Relaxed structures from a DFT study of interstitial Zn at the As core of the 90° Shockley partial in AlAs (F-43m)

They can include metastable forms and reference structures, such as a clean host or a free molecule. Learned potentials proposed many of the starting structures, and made any amorphous part.

The defect in the dipole's cell (Al288As288Zn, charge +2), relaxed in r2SCAN:
577
Lattice="19.6482 -19.728 0.0167 22.0094 19.728 -0.0284 0 0 16.0645" pbc="T T T"
As 20.439 -16.851 0.013
Al 22.733 -16.012 0.022
As 22.629 -13.553 0.014
Al 18.005 -12.736 0.013
Al 24.912 -12.682 0.007
As 10.985 -10.273 0.019
As 17.977 -10.272 0.01
As 24.894 -10.235 0.006
Al 20.301 -9.45 0.01
As 20.343 -6.986 0.009
As 27.23 -6.978 0.009
Al 15.714 -6.174 0.001
Al 22.664 -6.154 0.01
Al 29.541 -6.194 0.027
Al 8.628 -6.122 0.019
As 22.798 -3.691 0.008
As 29.609 -3.728 0.024
As 8.556 -3.647 0.024
Al 3.835 -2.862 0.014
Al 18.209 -2.885 0
Al 25.126 -2.854 0.008
As 18.536 -0.433 -0.003
Al 1.133 0.423 0.016
As 7.62 2.897 -0.005
As 21.168 2.877 -0.003
Al 23.504 3.724 -0.002
Al 30.619 3.658 0.045
Al 16.651 3.751 -0.006
As 30.639 6.132 0.014
As 16.717 6.187 0.001
As 23.62 6.18 0.001
Al 19.029 6.994 0
Al 25.953 6.998 0.004
Al 32.983 6.966 -0.007
As 12.148 9.444 -0.001
As 19.058 9.443 0.002
As 25.999 9.462 0.001
Al 14.461 10.208 0.012
Al 21.361 10.281 -0.004
Al 28.327 10.285 0.009
As 14.448 12.642 0.038
As 21.333 12.739 -0.013
As 28.315 12.757 -0.004
Al 16.735 13.473 -0.021
Al 23.64 13.569 -0.012
As 23.536 16.028 -0.024
As 3.477 -0.413 0.084
Al 8.043 0.449 0.063
Al 31.94 -3.032 0.175
As 32.522 -0.624 0.592
As 34.81 -0.642 1.691
As 12.239 -3.622 1.899
Al 24.331 0.435 1.935
Al 11.009 0.655 1.87
As 16.978 -16.851 2.006
Al 19.29 -16.013 2.02
As 19.171 -13.557 2.019
As 26.057 -13.503 2.002
Al 14.475 -12.772 2.016
Al 21.481 -12.729 2.021
As 14.472 -10.29 2.015
As 21.452 -10.27 2.017
As 28.329 -10.242 2.007
Al 16.809 -9.461 2.019
Al 30.641 -9.487 2.02
Al 9.821 -9.426 2.034
Al 23.758 -9.432 2.019
As 30.637 -7.052 2.032
As 16.854 -6.988 2.022
As 23.798 -6.975 2.016
As 9.833 -6.929 2.028
Al 19.193 -6.171 2.016
Al 26.108 -6.154 2.017
Al 12.182 -6.114 1.969
As 5.053 -3.663 2.03
As 19.325 -3.705 2.018
As 26.221 -3.694 2.018
Al 35.176 -3.072 1.976
Al 14.655 -2.884 1.974
Al 21.667 -2.865 2.008
Al 28.534 -2.887 2.034
As 15.078 -0.424 2.023
As 21.98 -0.411 1.985
As 28.873 -0.428 2.017
Al 17.452 0.423 2
Al 39.358 0.428 1.954
As 4.23 2.88 2.009
As 17.719 2.871 2.002
As 24.668 2.882 1.993
As 10.895 3.042 1.984
Al 34.193 3.583 1.985
Al 20.044 3.708 2.003
Al 27.037 3.687 1.994
Al 6.478 3.784 1.985
Al 13.214 3.791 2.038
As 34.147 6.076 1.991
As 13.269 6.221 2.006
As 20.157 6.162 2.007
As 27.122 6.153 2.007
Al 15.587 6.986 2.018
Al 22.472 7.003 2.008
Al 29.469 6.957 2.031
Al 8.693 7.052 1.974
As 15.603 9.425 2.026
As 29.505 9.441 2.017
As 22.517 9.463 2.005
Al 17.904 10.246 2.009
Al 24.835 10.294 2.005
As 17.877 12.697 2.001
As 24.819 12.759 1.999
Al 20.166 13.543 1.994
Al 27.14 13.595 2.005
As 20.061 16.001 1.973
Al 22.345 16.848 1.979
As 22.026 19.304 1.981
Al 32.953 -6.344 2.082
Al 7.375 -2.791 2.062
Al 4.678 0.441 2.058
As 31.756 2.825 2.078
As 32.936 -3.932 2.173
As 7.092 -0.327 2.18
Al 31.169 0.441 2.3
Al 35.77 0.369 3.834
As 11.788 -0.454 3.863
As 38.169 -0.429 3.9
As 20.446 -16.849 4.025
Al 22.741 -16.01 4.037
As 15.664 -13.59 4.02
As 22.631 -13.554 4.028
Al 17.994 -12.753 4.025
Al 24.923 -12.712 4.028
As 10.984 -10.303 4.036
As 17.972 -10.289 4.022
As 24.895 -10.259 4.024
Al 20.296 -9.461 4.023
Al 13.309 -9.434 4.019
Al 27.195 -9.437 4.02
As 20.34 -6.999 4.019
As 27.215 -6.99 4.029
As 13.332 -6.94 4.006
Al 22.657 -6.16 4.02
Al 29.526 -6.22 4.04
Al 15.687 -6.141 4.022
Al 8.675 -6.044 4.042
As 29.569 -3.77 4.048
As 36.311 -3.783 4.018
As 15.781 -3.66 4.025
As 22.782 -3.702 4.015
Al 3.808 -2.869 4.027
Al 11.153 -2.854 3.97
Al 18.168 -2.872 4.015
Al 25.101 -2.87 4.019
As 3.48 -0.414 4.016
As 18.483 -0.418 4.041
As 25.335 -0.413 3.973
Al 1.152 0.427 3.995
Al 20.849 0.423 4.002
Al 27.636 0.421 3.967
As 28.174 2.85 4.037
As 35.436 2.81 3.971
As 14.314 2.891 4.006
As 21.173 2.872 4.005
As 7.535 3.035 4.027
Al 16.624 3.707 4.021
Al 23.511 3.711 4.002
Al 37.786 3.676 3.981
Al 9.803 3.869 4.048
As 16.71 6.156 4.022
As 23.628 6.174 4.009
As 9.836 6.292 3.986
Al 32.98 6.93 4.008
Al 12.144 7.041 4.018
Al 19.019 6.978 4.016
Al 25.958 7.003 4.011
As 19.052 9.43 4.013
As 12.148 9.473 4.017
As 26.012 9.473 4.009
Al 14.466 10.218 4.044
Al 21.355 10.272 4.012
Al 28.344 10.306 4.019
As 21.324 12.73 4.003
As 28.354 12.795 4.009
Al 16.734 13.492 4.015
Al 23.629 13.56 4.002
As 23.517 16.019 3.99
Al 18.908 16.846 3.97
As 8.693 -3.52 4.053
Al 14.057 0.452 4.076
Al 30.579 3.631 4.066
As 30.629 6.105 4.069
As 14.456 12.649 4.075
Al 31.851 -2.987 4.154
As 32.264 -0.576 4.212
Al 8.033 0.646 4.306
Zn 30.532 0.442 5.508
Al 10.326 0.637 5.49
Al 39.334 0.411 5.932
As 16.954 -16.866 6.02
Al 19.276 -16.03 6.031
As 19.161 -13.571 6.034
Al 14.485 -12.774 6.03
Al 21.473 -12.74 6.037
As 14.472 -10.295 6.022
As 21.442 -10.281 6.033
As 28.335 -10.231 6.03
Al 16.808 -9.465 6.025
Al 30.647 -9.464 6.041
Al 9.82 -9.432 6.042
Al 23.747 -9.443 6.029
As 16.853 -6.995 6.016
As 23.777 -6.989 6.031
As 30.653 -7.023 6.05
As 9.834 -6.935 6.044
Al 19.19 -6.175 6.022
Al 26.083 -6.173 6.035
Al 12.18 -6.099 6.034
As 5.012 -3.706 6.028
As 19.318 -3.713 6.012
As 26.169 -3.724 6.043
As 12.24 -3.605 6.048
Al 35.2 -2.987 6.043
Al 21.656 -2.871 6.018
Al 28.476 -2.942 6.048
Al 7.316 -2.819 6.048
As 28.5 -0.498 6.048
As 35.165 -0.511 6.007
As 21.961 -0.419 6.004
Al 24.28 0.443 6.007
As 4.205 2.882 6.038
As 17.731 2.861 6.022
As 24.644 2.887 6.02
As 10.965 2.967 5.973
Al 34.266 3.601 6.016
Al 20.049 3.697 6.017
Al 26.994 3.716 6.031
Al 13.247 3.767 6.02
As 34.155 6.079 6.021
As 13.281 6.207 6.009
As 20.161 6.155 6.02
As 27.106 6.174 6.028
Al 15.589 6.987 6.035
Al 22.475 6.992 6.018
Al 8.694 7.057 6.008
As 15.61 9.427 6.048
As 29.5 9.448 6.032
As 22.513 9.451 6.017
Al 17.912 10.241 6.023
Al 24.83 10.277 6.017
As 17.888 12.688 6.016
As 24.802 12.738 6.009
Al 20.17 13.553 6.009
Al 27.12 13.564 6.012
As 20.06 16.015 5.988
Al 22.347 16.857 5.996
As 22.044 19.317 5.974
As 26.053 -13.5 6.052
Al 32.96 -6.267 6.095
Al 14.646 -2.815 6.06
As 6.757 -0.413 6.121
Al 4.484 0.423 6.073
Al 17.348 0.419 6.068
As 31.826 2.7 6.146
Al 6.461 3.781 6.061
Al 29.451 6.97 6.06
As 32.946 -3.824 6.155
As 14.964 -0.36 6.178
Al 32.966 0.373 6.417
As 10.197 -0.415 7.737
As 20.428 -16.856 8.045
As 15.671 -13.571 8.044
As 22.626 -13.554 8.047
Al 18 -12.743 8.042
Al 24.909 -12.681 8.046
As 10.978 -10.301 8.05
As 17.97 -10.28 8.037
As 24.894 -10.233 8.041
Al 13.312 -9.459 8.034
Al 20.293 -9.456 8.039
Al 27.2 -9.42 8.036
As 13.359 -6.98 8.016
As 20.329 -6.994 8.036
As 27.231 -6.969 8.04
Al 15.707 -6.17 8.028
Al 22.646 -6.161 8.038
As 36.329 -3.819 8.036
As 15.838 -3.708 8.018
As 22.759 -3.7 8.036
Al 3.824 -2.865 8.047
Al 18.197 -2.883 8.027
Al 25.073 -2.86 8.042
Al 10.828 -2.802 7.954
As 18.556 -0.438 8.007
As 25.324 -0.401 8.049
As 38.4 -0.442 8.023
Al 20.868 0.425 8.012
Al 36.123 0.403 8.003
As 35.467 2.808 8.042
As 7.615 2.887 8.027
As 21.177 2.873 8.028
As 28.149 2.881 8.047
As 14.397 3.02 8.023
Al 23.506 3.718 8.034
Al 37.802 3.699 8.013
Al 9.857 3.799 7.983
Al 16.682 3.768 8.031
As 9.842 6.238 7.996
As 16.749 6.204 8.037
As 23.62 6.174 8.032
Al 32.964 6.932 8.033
Al 12.146 7.016 8.016
Al 19.048 7.007 8.031
Al 25.947 6.995 8.041
As 12.15 9.451 8.02
As 19.069 9.454 8.033
As 25.991 9.456 8.031
Al 21.369 10.285 8.026
Al 28.32 10.27 8.041
As 21.333 12.742 8.019
As 28.298 12.737 8.026
Al 16.744 13.468 8.029
Al 23.638 13.568 8.019
As 23.527 16.026 8.007
Al 18.932 16.817 8.019
Al 22.721 -16.015 8.056
Al 29.544 -6.184 8.054
Al 8.607 -6.143 8.052
As 8.517 -3.682 8.058
As 29.622 -3.716 8.06
As 3.464 -0.416 8.117
Al 1.127 0.42 8.052
Al 7.912 0.413 8.1
Al 27.625 0.473 8.061
Al 30.559 3.591 8.14
As 30.624 6.078 8.057
Al 14.457 10.234 8.053
As 14.442 12.678 8.09
Al 31.949 -3.006 8.223
Al 13.95 0.626 8.275
As 32.529 -0.597 8.717
Al 11.636 0.63 9.41
As 34.811 -0.637 9.791
As 12.254 -3.587 9.9
As 16.983 -16.848 10.046
As 26.057 -13.515 10.034
As 14.468 -10.294 10.048
As 21.447 -10.272 10.047
As 28.33 -10.25 10.035
Al 16.806 -9.465 10.048
Al 30.646 -9.5 10.041
Al 23.751 -9.436 10.05
As 30.644 -7.069 10.046
As 16.85 -6.996 10.045
As 23.783 -6.98 10.045
Al 19.186 -6.175 10.046
Al 26.093 -6.166 10.045
Al 12.186 -6.081 9.989
As 19.313 -3.711 10.047
As 26.185 -3.706 10.039
Al 35.176 -3.066 10.042
Al 21.648 -2.866 10.047
Al 14.691 -2.835 10.006
As 15.271 -0.438 10.045
As 21.932 -0.412 10.047
As 28.789 -0.45 9.983
Al 17.539 0.411 10.042
Al 39.414 0.438 10.042
Al 24.245 0.45 10.049
As 4.219 2.872 10.041
As 17.759 2.867 10.033
As 10.955 2.952 9.972
Al 34.188 3.58 10.046
Al 20.062 3.709 10.041
Al 6.473 3.767 10.006
Al 13.216 3.823 9.993
As 34.137 6.072 10.032
As 20.171 6.164 10.039
As 13.287 6.252 10.035
Al 8.696 7.043 9.996
Al 15.599 7.001 10.039
Al 22.479 7.005 10.042
As 29.508 9.437 10.046
As 22.52 9.464 10.036
Al 17.915 10.249 10.043
Al 24.836 10.294 10.039
As 17.888 12.697 10.045
As 24.815 12.756 10.03
Al 20.177 13.541 10.033
Al 27.135 13.589 10.035
As 20.077 15.997 10.025
Al 22.359 16.847 10.023
As 22.07 19.305 10.048
Al 19.294 -16.012 10.055
As 19.171 -13.556 10.051
Al 14.47 -12.775 10.053
Al 21.48 -12.731 10.053
Al 9.822 -9.422 10.062
As 9.84 -6.925 10.053
Al 32.94 -6.3 10.138
As 5.041 -3.673 10.06
Al 28.492 -2.911 10.05
Al 7.36 -2.8 10.098
Al 4.654 0.43 10.106
As 24.647 2.892 10.051
Al 27.009 3.716 10.072
As 27.113 6.175 10.055
Al 29.469 6.95 10.074
As 15.613 9.439 10.054
As 7.032 -0.349 10.24
As 31.746 2.778 10.165
As 32.905 -3.864 10.264
Al 31.052 0.41 10.432
As 11.794 -0.39 11.722
As 38.162 -0.427 11.948
Al 35.787 0.418 11.895
Al 27.18 -9.473 12.047
Al 13.31 -9.418 12.048
As 13.333 -6.924 12.028
As 29.486 -3.906 12.037
As 15.801 -3.684 12.047
As 22.778 -3.697 12.049
Al 25.096 -2.865 12.048
Al 11.191 -2.773 11.963
As 25.374 -0.409 12.035
Al 14.082 0.418 11.972
Al 27.689 0.418 11.969
As 14.316 2.878 11.979
As 35.458 2.855 12.023
As 7.554 3.014 12.04
Al 16.618 3.699 12.021
Al 37.801 3.7 12.016
Al 9.833 3.829 11.975
As 16.716 6.15 12.041
As 9.843 6.264 11.998
Al 12.142 7.043 12.032
Al 19.023 6.976 12.042
Al 32.979 6.953 12.047
As 19.058 9.426 12.045
As 12.145 9.474 12.049
As 26.015 9.487 12.047
Al 21.36 10.27 12.045
Al 28.349 10.318 12.046
As 21.333 12.727 12.04
As 28.364 12.805 12.036
Al 23.636 13.559 12.038
As 23.529 16.017 12.031
Al 18.909 16.846 12.012
As 20.45 -16.851 12.064
Al 22.745 -16.016 12.07
As 15.676 -13.569 12.055
As 22.627 -13.562 12.062
Al 18.003 -12.742 12.057
Al 24.919 -12.727 12.055
As 10.985 -10.284 12.065
As 17.977 -10.28 12.054
As 24.88 -10.278 12.054
Al 20.298 -9.455 12.055
As 20.339 -6.993 12.051
As 27.181 -7.037 12.053
Al 29.498 -6.325 12.056
Al 15.695 -6.153 12.05
Al 22.656 -6.157 12.052
Al 8.686 -6.026 12.063
As 36.314 -3.783 12.067
As 8.722 -3.505 12.07
Al 3.82 -2.872 12.064
Al 18.182 -2.876 12.055
As 3.509 -0.415 12.094
As 18.572 -0.431 12.081
Al 1.183 0.43 12.063
Al 20.89 0.43 12.082
As 28.188 2.848 12.075
As 21.18 2.881 12.056
Al 23.508 3.731 12.057
As 30.634 6.108 12.103
As 23.63 6.19 12.052
Al 25.959 7.02 12.058
Al 14.465 10.214 12.067
As 14.458 12.646 12.102
Al 16.737 13.49 12.054
Al 30.602 3.626 12.164
Al 31.706 -3.044 12.263
Al 8.05 0.621 12.32
As 31.186 -0.623 12.767
Al 10.391 0.679 13.39
As 28.896 -0.603 13.838
As 34.851 -0.486 13.908
Al 28.473 -3.024 14.042
Al 35.144 -2.952 14.043
As 15.069 -0.43 14.044
Al 39.332 0.42 13.969
As 17.713 2.871 14.048
As 10.951 2.995 13.971
Al 13.225 3.773 13.951
As 13.28 6.208 14.031
As 34.194 6.157 14.049
Al 8.701 7.038 14.018
Al 15.59 6.981 14.044
As 17.893 12.68 14.047
As 24.813 12.746 14.047
Al 20.173 13.55 14.041
Al 27.133 13.57 14.042
As 20.067 16.013 14.021
Al 22.353 16.858 14.031
As 22.038 19.316 14.015
As 16.966 -16.856 14.053
Al 19.284 -16.022 14.067
As 19.164 -13.564 14.068
As 26.058 -13.509 14.08
Al 14.51 -12.729 14.062
Al 21.475 -12.738 14.069
As 14.489 -10.258 14.052
As 21.441 -10.279 14.065
As 28.333 -10.252 14.058
Al 30.643 -9.484 14.079
Al 9.824 -9.414 14.072
Al 16.824 -9.449 14.061
Al 23.746 -9.447 14.06
As 16.866 -6.984 14.053
As 23.774 -6.993 14.062
As 30.641 -7.048 14.087
As 9.84 -6.918 14.071
Al 32.95 -6.303 14.118
Al 19.203 -6.168 14.061
Al 26.083 -6.195 14.063
Al 12.185 -6.085 14.056
As 5.034 -3.699 14.063
As 19.337 -3.707 14.055
As 26.159 -3.744 14.062
As 12.242 -3.586 14.06
Al 14.66 -2.885 14.077
Al 21.678 -2.863 14.063
Al 7.347 -2.828 14.066
As 22.013 -0.413 14.076
Al 4.546 0.428 14.136
Al 17.444 0.423 14.058
Al 24.341 0.446 14.064
As 4.224 2.881 14.071
As 24.655 2.896 14.062
Al 20.041 3.708 14.055
Al 27.011 3.713 14.058
Al 34.274 3.694 14.063
Al 6.481 3.776 14.067
As 20.156 6.163 14.056
As 27.117 6.176 14.063
Al 22.471 7.001 14.057
Al 29.459 6.993 14.081
As 15.612 9.417 14.069
As 22.516 9.458 14.054
As 29.503 9.47 14.061
Al 17.913 10.234 14.051
Al 24.834 10.286 14.055
As 32.924 -3.866 14.178
As 6.844 -0.415 14.195
As 31.94 2.833 14.166
Al 32.628 0.451 14.415
As 10.518 -0.335 15.802
Al 35.988 0.39 15.88
As 13.361 -6.966 16.046
As 36.309 -3.809 16.022
Al 10.885 -2.806 16.011
As 25.554 -0.407 16.007
As 38.292 -0.44 15.999
Al 27.948 0.426 15.999
As 35.478 2.823 16.049
As 28.229 2.87 16.036
As 14.293 3.031 16.039
Al 37.802 3.703 16.042
Al 9.841 3.824 15.974
As 9.841 6.251 16.031
Al 12.147 7.009 16.044
Al 18.909 16.824 16.027
As 15.679 -13.563 16.072
Al 13.321 -9.444 16.065
Al 27.201 -9.429 16.064
As 15.844 -3.707 16.061
Al 20.868 0.427 16.056
Al 14.407 0.653 16.056
